Crystal; Symmetry; Functional; Theoretical band gap of the insulating spin channel [eV]
RbNaMnS3; P-1; r2SCAN+rVV10; 1.81